Q: What does r²SCAN give for ZnCuLi4Si2 in P-6m2?
A: The atomic volume is 15 Å^3/atom.

Q: What does r²SCAN give for AlGa in P-3m1?
A: The atomic volume is 17 Å^3/atom.

Q: What does HSE give for Ga2Al2C3 in R-3m?
A: The atomic volume is 12 Å^3/atom.

Task: estimate the r²SCAN result for cerium oxyselenide in P-3m1.
Answer: atomic volume 20 Å^3/atom